Computed values

According to PBEsol, cubic NaH (space group Fm-3m) has an effective mass of electrons of 0.46 mₑ.

At the GLLB-SC level, rhombohedral H2ZrTeO6 (space group R-3) (pressure: 16 GPa) shows an effective mass of electrons of 1.10 mₑ.